Calculated properties

monoclinic HfZrTa2O9 (space group Pm) | Boltzmann equation in the hybrid HSE06 | relative weight of the Wigner coherence term in κ_lat at 300 K (BTE with the HSE06 hybrid functional): 4.58 % | HSE06 anisotropy ratio (max/min) of the lattice thermal conductivity at 300 K: 3.5 | smallest principal value of the lattice thermal conductivity tensor at 300 K (HSE06): 4.13 W/m·K | mean phonon Γ/ω (HSE06, 300 K): 1.9 % | direction-averaged lattice thermal conductivity κ_lat at 300 K from the HSE06 phonon BTE: 10.03 W/m·K
rhombohedral Bi2CuFeO6 (space group R3) | Boltzmann equation in the hybrid HSE06 | relative weight of the Wigner coherence term in κ_lat at 300 K (BTE with the HSE06 hybrid functional): 15.78 % | average phonon linewidth as a percentage of frequency at 300 K from a BTE calculation at the HSE06 level: 4.50 %